Computed values

- Ga3NPSb (No. 156), (11-20) surface plane, 7.5 Å film: HSE06 valence band maximum below the vacuum level 5.10 eV
- Pd-Ag compound Pd5Ag (No. 123), (110) surface plane, 11.7 Å film: PBEsol work function 5.11 eV
- BaAu (Pnma), (100) surface, 12.4 Å film: HSE06 mean density of states in a window of roughly ±0.2 eV centred on E_F 0.662 states/eV per atom
- Hf4TiC5 (I4/m), (100) surface, 3.6 Å film: HSE06 (remark: doubtful: it includes the strain energy of another functional's geometry) surface formation energy 2.62 J m-2